With r2SCAN, we obtain for Zn₂Au₂MgBa (space group P3̄m1) a V/N of 22.5 Å^3/atom. Calculations on CrLa₂CaO₆ (space group R3̄) with r2SCAN yield a V/N of 13.1 Å^3/atom. Calculations on Ga₂In₄Sb₃As₃ (space group P3m1) with vdW-DF3-opt2 yield a V/N of 30.2 Å^3/atom. Calculations on In₃V₂Nb (space group C2/m) with r²SCAN-L yield a V/N of 18.1 Å^3/atom.